DFT results

| Formula | Space group | System | Theory | Remark | Result |
|---|---|---|---|---|---|
| Hg2Zn5S7 | I-4m2 | - | PBEsol+D3(BJ) | - | calculated bandgap 0.9 eV |
| K2TlPO4 | Imm2, orthorhombic | biaxial ε∥ = -1.5%, (001) plane | HSE06 | - | longest O bond length in the first coordination shell 1.549 angstrom; (001) out-of-plane strain 0.892 % |
| Sc2MnZn | Cmmm | spins parallel | PBEsol | - | electronic density of states near the Fermi level (within about 0.4 eV) 1.105 states/eV per atom; DOS spin polarization near EF -45.72 %; max. atomic spin moment ms 1.936 Bohr magnetons |
| Re2Sn3Te10 | P-3m1, trigonal | - | r2SCAN+rVV10 | - | calculated bandgap 0.0 eV |
| CoNi2Si3 | P4/mmm, tetragonal | - | LAK | - | electronic density of states near the Fermi level (within about 0.2 eV) 0.391 states/eV per atom |
| Nb2Pt3 | P3m1 | at 12 GPa | PBEsol | - | atomic volume 15 Å³/atom |
| Hf3VS2Se6 | P3m1, trigonal | - | HSE06+D3(BJ) | doubtful: it includes the strain energy of another functional's geometry | E_f -1.4 eV/atom |
| La2CoNiC | P4/mmm, tetragonal | - | MACE-MPA-0 (machine-learned potential) | - | atomic volume 20 Å³/atom |
| Ag6InGe | Fmmm | - | r2SCAN | - | atomic volume 18 Å³/atom |
| Ru3Co2NiAl2 | P4/mmm, tetragonal | - | r2SCAN | - | net magnetic moment μ 0.9 μB per atom |
| NaAg3TiTe4 | P-43m | - | PBEsol+SOC | - | conduction-band effective mass 1.54 m_0 |
| Mn2Zr2CSi2 | I4/mmm | - | HSEsol | doubtful | isotropic shear modulus μ (Hill approximation) 97.13 GPa; Hill Young's modulus EH 228.3 GPa; elastic modulus C11 271.4 GPa; elastic modulus C12 49.01 GPa; elastic modulus C13 23.49 GPa; elastic modulus C33 320.4 GPa |